Computed values

hexagonal Pd₂Si (No. 189), point defect Heᵢ, p(He) = 1 bar, compound formation neglected / r2SCAN meta-GGA (remark: not checked against measurements) / log10 of the helium solubility (atoms per host atom) at 100 °C: -37.7 / log10 of the helium solubility (atoms per host atom) at 400 °C: -23.8 / log10 of the helium solubility (atoms per host atom) at 800 °C: -17.4
SiHCl3 adsorbed on bare GaN(10-10), coverage 1.01 per nm², intact / r2SCAN+rVV10 (remark: at best metastable, as a reacted form is lower in r2SCAN+rVV10) / net Bader charge of the adsorbate: 0.03 e / E_vac(after adsorption) − E_vac(before adsorption): -0.55 eV
amorphous Ga-Zn oxide (Ga:Zn = 5:1), O atom (bonded to 2 Ga and 1 Zn; 3.19 Å from the defect) at interstitial H (charge -1; as H on metal; nearest metals Ga at 1.7 Å, Ga at 1.8 Å, Ga at 2.8 Å, Ga at 3.0 Å and Ga at 3.6 Å) / r2SCAN meta-GGA (remark: not checked against measurements; a learned potential made the glass; usually not the lowest form at this charge; includes a lasting rearrangement of the glass; without the cell's charged background, about 0.2 eV higher per unit of positive charge; with the core hole its sign may differ) / initial-state O 1s core-level binding energy shift relative to the O average in the defect-free film: 0.21 eV / O 1s BE shift (initial state only, same atom, defective minus pristine): -0.23 eV
amorphous InGaZnO4, O atom (bonded to 1 In, 1 Ga and 1 Zn; 3.56 Å from the defect) at an O vacancy with one H 2.1 Å away (charge -1; as H on metal; the missing O was bonded to 1 Ga and 2 Zn; the metals nearest to the vacant site are Zn at 1.4 Å, Ga at 1.6 Å, Zn at 2.8 Å, Zn at 3.4 Å and Zn at 3.6 Å) / HSE06 on r2SCAN geometries (remark: such values missed their lab check; a learned potential made the glass; metals trap two of the electrons, and in HSE06 such forms are almost never as stable as charge +1) / ¹⁷O C_Q: 5.21 MHz
monoclinic ZrO₂ (No. 14), (C_O–Cl_O) defect complex, charge -2, spin 1/2, on the O site with 4 Zr at a mean 2.21 Å and the O site with 3 Zr at a mean 2.09 Å, about C1 symmetry, nucleus: Zr with 6 O at 2.11 to 2.28 Å and 1 Cl at 2.41 Å, with the most spin / r2SCAN on HSE06 geometries (remark: hardly checked against measurements for such a metal; the orbital term is left out, and may be large; the isotropic part lacks core polarization; in a test radical the isotropic part was over 25% off the all-electron value) / ⁹¹Zr anisotropic hyperfine coupling constant b (A∥ = a + 2b): -8.24 MHz
cubic PtAl₂ (No. 225), cobalt diffusing by the vacancy mechanism, Al-site substitutional–vacancy pair, vacancy also on the Al site / RPBE on r2SCAN geometries (remark: not checked against measurements; activation energies built on it missed their lab check) / migration energy along [11̄0]: 1.16 eV / upper bound on the barrier to 3D long-range migration, E_m: 1.16 eV / E_saddle,max (solute hops) − E_min (solute–vacancy pair): 1.16 eV
the reaction (CH3)2NNH2* → N(CH3)2* + NH2* on Ru(0001) precovered with 9.8 NH per nm², 1.02 nm² cell / harmonic transition-state theory on rev-vdW-DF2 (remark: this method missed its lab check on clean surfaces' barriers; the layer rearranges into a higher form than its reference, and a lower one may exist; may be too fast, as any rise to the separated fragments isn't counted) / log10 of the rate constant of the forward reaction in s⁻¹ at 200 °C: 3.9 / log10 of the rate constant of the forward reaction in s⁻¹ at 300 °C: 5.1 / log10 of the rate constant of the forward reaction in s⁻¹ at 400 °C: 6.0
Rh(100) + 27.9 F/nm² (adsorbed on the bare surface), 1.15 nm^2 surface supercell / r2SCAN+rVV10 (remark: a rebuilt layer, which a real surface needn't reach; from a provisional projection; its electronic state is in doubt; r2SCAN+rVV10's magnetism here may be an artefact) / arithmetic mean of the F-Rh ICOHP over added F atoms bonded to 2 Rh: -2.53 eV / mean ICOBI per F–Rh bond, added F with 2 Rh neighbors: 0.34
Ge(001)-(2×1) with all other surface sites capped by H, reaction SiCl3* + H* → SiCl2* + HCl(g) (elimination from an adsorbed fragment; the group's Cl leaves with the other site's H, and its Si atom bonds to that site) at the two atoms of one dimer (Ge-SiCl3 and Ge-H), periodic surface cell, 2.56 nm² / transition-state theory on RPBE//r2SCAN+rVV10 (remark: not checked against measurements) / log k (base 10, s⁻¹), 300 °C: -5.4 / log k (base 10, s⁻¹), 400 °C: -2.5 / log k (base 10, s⁻¹), 500 °C: -0.3
V_O with added Cl near the a-HfO₂/a-InGaZnO₄ interface, distance from interface 1 into the amorphous HfO₂: 5.7 Å / HSE06 hybrid DFT (remark: one site in one model; the passivant doesn't stay bonded at the defect; includes a wider rearrangement of the stack; its depth differs with its charge; this method missed its lab check) / (+3/+1) charge transition level above the VBM of amorphous InGaZnO₄: 1.62 eV
diffusion of the Ni self-interstitial along the coincidence interface of NiAl(110) with N-terminated wurtzite AlN(000-1), matched at 8:11 surface cells, rotated by 12.4°, AlN strained by 3.7% and -2.7% / r2SCAN meta-GGA (remark: this method missed its lab check; an idealized interface; may depend on the cell's width) / migration barrier along [11̄0]: 1.37 eV
α-quartz SiO2 (P3221), B on Si's site next to Hf on Si's site, charge 0, spin 1/2, about C1 symmetry, nucleus: B with 4 O at 1.40 to 1.49 Å, part of the defect, 1.48 Å from the atom with the most spin / PBEsol on HSE06 geometries / isotropic ¹¹B hyperfine coupling constant: -15.5 MHz / A_dip(¹¹B) (A∥ = A_iso + 2A_dip): -2.63 MHz / C_Q(¹¹B): 0.97 MHz / N↑ − N↓ in the atom's Voronoi cell: -0.009 electrons
uncovered (111) face of CoSi₂ with a terminal silicon–cobalt–silicon trilayer, C atom (bonded to 3 H and N; one of 8 alike) of intact adsorbed Ti(NMe2)4, adsorbed at a surface density of 0.91 × 10¹⁴ per cm² / PBEsol ΔSCF on r2SCAN+rVV10 geometries (remark: not checked against measurements) / core-level C 1s binding-energy shift (relative to C bonded to 3 H and N in gaseous Ti(NMe2)4, a mean over 8 such atoms, after adding the adsorbate-free surface's work function): -0.22 eV
aqueous cleavage of the Si-C bond of SiF3-CH2SiH3 (a cluster model of SiC or SiCO) by HF with H3O⁺, 3 extra explicit H2O, [preassociated etchant] = 1 M, associative mechanism / ωB97M-V/C-PCM//B3LYP-D4 (remark: this method missed its lab check) / activation free energy at 25 °C (largest rise from the reactants or any earlier minimum): 165.9 kJ/mol / log10 k (Eyring, per bond, k in s⁻¹, 25 °C, 1 M preassociated etchant): -16.3
trivalent Si center back-bonded to two Si atoms and one O atom near the Si(001)/Al₂O₃ interface, 0.6 Å into the Si from interface 2, the lower (001) face of Si against Al2O3, total charge 0, reaction: Si• + HF → Si-F + H / HSE06 hybrid DFT (remark: one path at one site in one model; the released atom ends up bonded, not free; an end point may not be fully relaxed; more than one step, with one saddle converged; the path dips below its start; not checked against measurements) / forward activation energy: 1.12 eV
cubic Mo₃Al (No. 223), carbon diffusing interstitially / r2SCAN+rVV10 on rescaled r2SCAN geometries (remark: not checked against measurements) / classical energy barrier to three-dimensional migration (no ZPE): 0.64 eV / 3D diffusion barrier with r2SCAN zero-point correction: 0.60 eV
ligand-exchange pathway from PtH(CH₃)(CO)₂ + SiH₄ to PtH₂(CO)₂ + SiH₃CH₃ in the gas phase / ωB97X-D3(BJ) / Pt–C bond distance (reacting bond, first reactant): 2.09 angstrom / first-reactant Mayer bond order for the Pt–C bond that undergoes reaction: 0.86 / Hirshfeld partial charge on the Pt atom of the first reactant: 0.19 e / length of the reacting Si–H bond in the second reactant: 1.48 angstrom / BO_Mayer(Si–H) of the reacting bond in reactant 2: 0.96 / q(Si) (Hirshfeld, second reactant): 0.29 e
bare monoclinic WO3(001), etch step CCl4(g) → CCl3 (near the surface, with no covalent bond to it) + Cl (on 1 W), where the CCl3 is held as a cation (CCl4 breaking its C-Cl bond), 1.08 nm² cell / transition-state theory on HSE06-D3(BJ)//r2SCAN+rVV10 (remark: not checked against measurements; the saddle may be that of another motion) / log10(rate/s⁻¹) per free site, from the gas at 1 Torr and 25 °C: -15.9 / log10(rate/s⁻¹) per free site, from the gas at 1 Torr and 250 °C: -8.2 / log10(rate/s⁻¹) per free site, from the gas at 1 Torr and 600 °C: -4.0 / log10 k_ads→TS (s⁻¹) at 25 °C, adsorbed state as reactant: -13.9 / log10 k_ads→TS (s⁻¹) at 250 °C, adsorbed state as reactant: -2.4 / log10 k_ads→TS (s⁻¹) at 600 °C, adsorbed state as reactant: 3.7
hexagonal NbSi₂ (No. 180), point defect Taᵢ / optB86b-vdW on r2SCAN geometries (remark: not checked against measurements; it pushes an atom of Nb off its site) / dissolution energy of Ta, referenced to bulk Ta: 4.61 eV
(0001) surface of AlN with three fluorine atoms for every four outermost aluminum atoms, intact adsorbed acetic acid, adsorbed at a surface density of 1.00 × 10¹⁴ per cm² / r2SCAN on r2SCAN+rVV10 geometries (remark: the slab has an unscreened polarization field; a bond of the surface opens) / change in vacuum level on adsorption (after minus before): -0.28 eV
one added water molecule (whole or as two hydroxyls) in amorphous In-Ga oxide (In:Ga = 2:1), Fermi level at the conduction band minimum, against water vapour / DD-PBE0 (remark: a learned potential made the glass; not checked against measurements, and a related check on crystals missed; without dispersion) / standard deviation over sites beside voids of the formation energy, charge 0, as two hydroxyls: 0.39 eV / formation-energy standard deviation over sites beside voids, charge 0, non-dissociated molecule: 0.57 eV
monoclinic HfO₂, (La_Hf–S_O) defect complex, global-minimum configuration found for each charge state / HSE06 hybrid DFT (remark: not checked against measurements) / Ω_rel for q = +1 with E_F at the valence-band maximum: 19.3 Å3 / Ω_rel for q = +1 with E_F at the conduction-band minimum: 19.4 Å3 / linear strain dependence of the formation energy under in-plane biaxial tension on (001), defect charge +1, Fermi level pinned at the valence band edge: -488 meV/% / formation energy change per unit tensile strain under [100] uniaxial stress, q = +1, E_F at the valence band maximum: -138 meV/%
[Pt(C₂HO₄)(H₂O)₃]⁺ dissolved in water, square planar, singlet, ligand bound by 1 carboxyl O, protonated at carboxyl O; ligand, in any protonation state: oxalate / ωB97M-V/SMD//B3LYP-D4 with no outer waters / ε_HOMO: -10.086 eV / LUMO level (possibly a diffuse orbital): 0.289 eV / solvation energy ΔE_solv in implicit solvent: -393.0 kJ/mol / electric dipole moment with respect to the center of mass: 16.72 D
o-Hf₀.₅Zr₀.₅O₂ layer with TiN(111) contacts on both sides and a surplus of 5.6 O atoms per nm², Hf atom (bonded to 6 O at 2.05 to 2.40 Å and 1 N at 2.09 Å; 2.1 Å from the defect's centre; 2.8 Å into the orthorhombic Hf0.5Zr0.5O2 from the electrode's outer plane that the polarization points towards) at an O vacancy (1.5 Å outside the electrode's outer plane that the polarization points towards) in a stack / PBEsol ΔSCF on r2SCAN geometries (remark: atoms' shifts narrowly missed their lab check; one small model of the interface; the oxide has a head-to-head domain wall; includes a wider rearrangement of the stack; atoms move off their sites; a final state screened by an electron from the metal, up to 1 eV under the poorly screened one; the oxide's binding energies are probably too high) / Hf 4f binding energy relative to gas-phase HfF₄ (solid referenced to the Fermi level, gas to the vacuum level): -8.64 eV
monolayer of MoS2, then modified (added F: 1.4 per nm²), recoil ejection of SF2 from the surface, kick along the outward normal to the group SF2 as a whole, which has 3 S-Mo bonds to the surface and whose S lies 1.35 Å below the highest atom, 1.40 nm² cell at 0 K / PBEsol on r2SCAN geometries (remark: not checked against measurements) / frozen-geometry removal energy E_rem of neutral SF₂: 3.12 eV
aqueous-phase rupture of the Hf–O linkage in Hf(OH)₃-OHf(OH)₃, a cluster mimicking HfO₂, by a pair of HF molecules, pathway with the new ligand coordinating to the metal first, 3 additional explicit waters, preformed etchant complex at 1 mol/L / ωB97M-V/C-PCM//B3LYP-D4 (remark: this method missed its lab check; includes the metal's uptake of water; the metal may hold too few waters; forms with a further bridge, which can be much lower, were left out) / Gibbs free energy change ΔG on going from the separated reactants to the second TS (Hf–F bond formation) at 25 °C: -177.3 kJ/mol
clean (100) surface of nickel, etch step CH3Cl(g) → CH3 (on 2 Ni) + Cl (on 4 Ni) (CH3Cl breaking its C-Cl bond), 0.96 nm^2 surface supercell / r2SCAN+rVV10 (remark: not checked against measurements) / binding energy of the reactant on the surface before reaction (negative if bound): -0.82 eV / ΔE_rxn (separated reactants → product): -2.77 eV
4H-SiC, vanadium at the silicon position next to the carbon vacancy, C_h plus Si_h, net spin 0 μB at charge -1, 1 μB at charge -2, metastable at charge -2 / HISS / configuration coordinate displacement ΔQ for the -1/-2 transition: 0.95 amu^½ Å / max. atomic displacement, -1/-2: 0.10 angstrom
tetragonal Pt₂Si (No. 139), free-standing [001] NW (diameter 0.45 nm), wire stoichiometry Pt₄Si₂, 6 atoms in the 1D unit cell, temperature 300 K, axial current flow / r2SCAN meta-GGA (remark: not checked against measurements; partly reconstructed from the ideal cut) / ballistic conductance at E − E_F = -0.2 eV: 0.998 G₀ / ballistic conductance at E − E_F = -0.1 eV: 0.926 G₀ / ballistic conductance at E − E_F = +0.1 eV: 3.03 G₀ / ballistic conductance at E − E_F = +0.2 eV: 3.98 G₀
In-Zn-O in the amorphous phase (In:Zn at. ratio 1:3), O atom (bonded to 1 In and 3 Zn; 3.20 Å from the defect) at an O vacancy (charge 0; the missing O was bonded to 1 In and 3 Zn; nearest metals Zn at 1.8 Å, Zn at 1.9 Å, In at 2.2 Å, Zn at 2.8 Å and Zn at 3.4 Å) / HSE06 on r2SCAN geometries (remark: such values missed their lab check; a learned potential made the glass) / ¹⁷O C_Q: 3.32 MHz
hexagonal La₂O₃ (No. 164), (Al_La–N_O) defect complex, charge -1, on the O site with 4 La at 2.37 to 2.45 Å, atom: Al with 3 O at 1.82 to 1.85 Å, 1 N at 1.86 Å and 1 La at 3.20 Å, part of the defect / r2SCAN meta-GGA / Al Bader charge q (ground state): 2.42 e
Si, (Au_Si–Ge_Si) defect complex, total magnetization (μB): 2 for q = +1, 3 for q = 0 / HSE06 + one-dimensional multiphonon theory (remark: the spin is unsure; from an extrapolated curve; such values missed their lab check badly, and real capture can be far faster) / σ_p(T = 300 K) for direct multiphonon capture of a hole at a defect of charge 0: 4.9e-15 cm² / σ_p(T = 150 K) for direct multiphonon capture of a hole at a defect of charge 0: 2.6e-15 cm² / σ_p(T = 450 K) for direct multiphonon capture of a hole at a defect of charge 0: 6.3e-15 cm² / direct multiphonon hole capture coefficient at 300 K for the defect in charge state 0: 7.6e-08 cm³/s / thermal activation energy of σ_p near 300 K, hole capture by the defect in charge state 0: 0.02 eV